Simulation summary

[r2SCAN+rVV10] Ca4BiNTe (Cmcm): mean on site force constant (Ca) = 85 N/m, mean on site force constant (Bi) = 77 N/m, mean on site force constant (N) = 124 N/m, mean on site force constant (Te) = 63 N/m
[r2SCAN+rVV10] tetragonal TlSe (I4/mcm): mean on site force constant (Tl) = 65 N/m, mean on site force constant (Se) = 74 N/m
[r2SCAN meta-GGA] Au1 I4 K1 O12 (P1): mean on site force constant (K) = 38 N/m, mean on site force constant (Au) = 486 N/m, mean on site force constant (I) = 572 N/m, mean on site force constant (O) = 219 N/m
[r2SCAN+rVV10] F1 La1 Se1 (Pnma): mean on site force constant (La) = 144 N/m, mean on site force constant (Se) = 82 N/m, mean on site force constant (F) = 80 N/m